Calculated properties

* Y3Ag2Al in P-3m1, (10-10) surface, 17.5 Å film: r2SCAN+SOC calculated band gap 0.00 eV
* AlTi3 in I4/mmm: DFT-r2SCAN lattice constant a 3.959 Å, lattice constant c 8.492 Å, density 4.257 g/cm³, mean distance to the nearest neighbour 2.799 Å, shortest distance between two atoms 2.799 Å; vs measured: AlTi3 (P63/mmc): density = 4.2 g/cm³
* ordered Sn0.0625Ge0.9375 in Cm, neutral antisite Sn on the Ge sublattice (site 14 of 15), in the tin-rich limit, using a cell of 48 atoms: DFT-PBEsol (remark: doubtful: it relaxed to a cell whose proportions differ from the given one's by over 8%) formation energy 0.20 eV
* VInCsCl6 in P312: DFT-HSE06 (remark: not the ground state) calculated widest gap near the Fermi level 2.688 eV, calculated gap between filled and empty levels 2.688 eV, largest spin moment on one atom 2.615 μB
* BeCdMg4S3Te3 in Cm: DFT-r2SCAN density 3.683 g/cm³, mean distance to the nearest neighbour 2.439 Å, lattice constant a 15.86 Å, lattice constant b 4.248 Å, lattice constant c 9.651 Å, β of the conventional cell 104.6 °
* Mn8Ta3Ti in P3m1, Ta-site Zr (next to 12 Mn, 3 Ta and 1 Ti), substituted fraction x = 1/9: OFR2 density of states within about 0.4 eV of the Fermi level 1.161 states/eV per atom, spin polarisation near the Fermi level 13.20 %, largest spin moment on one atom 1.185 μB
* In2Ti3Se6 in C2/m, (010) surface plane, slab thickness = 5.3 Å: GAM work function 4.40 eV
* Y3Cu4Zn2 in C2/m: DFT-r2SCAN volume 18.6 Å³/atom
* ordered Hf0.5Zr2.5Ru2 in P4/mmm: TASK calculated band gap 0.00 eV
* Au2AgNi9C3 in P-3m1: SevenNet-0 (machine-learned potential) bulk modulus 185 GPa
* ordered Mg0.5Cd0.5Zn2Rh4Ge in I4/mmm: DFT-r2SCAN calculated band gap 0.00 eV
* ordered SrCu2Sn0.5Ge1.5 in P-4m2, neutral Cu vacancy (site 2 of 3), 30-atom cell, chemical potentials of the pure elements: OFR2 (remark: doubtful: it includes the strain energy of another functional's geometry) formation energy 0.99 eV
* MoGa5 in C2/c, Zn substituting for Ga (10-fold site), 1 in 30: DFT-PBEsol density of states within about 0.4 eV of the Fermi level 0.256 states/eV per atom
* PdRb2H2 in I4/mmm: AM05 volume 23.8 Å³/atom
* PdNi3Ge4 in Cc: DFT-r2SCAN density 8.464 g/cm³, mean distance to the nearest neighbour 2.367 Å, lattice constant a 6.984 Å, lattice constant b 10.87 Å, lattice constant c 6.867 Å, β of the conventional cell 120.4 °
* Ga4Ni3Sr3 in R3m, neutral interstitial O, 30-atom supercell: HSE12s (remark: doubtful: the average over energy may be far from the value at the Fermi level itself, and can even change the other way) density of states within about 0.4 eV of the Fermi level 0.325 states/eV per atom
* Ti3HfC3N in R3m, Hf-site Zr, substituted fraction x = 1/4: PET-OMat-S (machine-learned potential) substitution energy 0.27 eV
* BaAu2SnSb in I-4m2, (100) surface, 9.4 Å film: r2SCAN+D3(BJ)-ATM calculated band gap 0.00 eV
* Mo3WTa in Cm, (010) surface plane, slab thickness = 6.7 Å: PET-OMAD-S (machine-learned potential) surface energy 3.14 J/m2
* W2NbTa3C3 in P3m1, neutral W vacancy (site 1 of 2), 36-atom cell, chemical potentials of the pure elements: DFT-r2SCAN formation energy 2.58 eV
* Au4CaP2 in P42/mnm: PET-MAD-S 1.6 (machine-learned potential) volume 18.9 Å³/atom
* AlV5 in Cmmm, (100) surface plane, slab thickness = 8.6 Å: HSE12s calculated band gap 0.00 eV
* MoTa7Si4 in Immm, short dopant–dopant distance: DFT-HSE06 density of states within about 0.4 eV of the Fermi level 0.458 states/eV per atom
* BaSrGe2 in Pmc21, (010) surface, 6.3 Å film: v2-sregTM work function 2.27 eV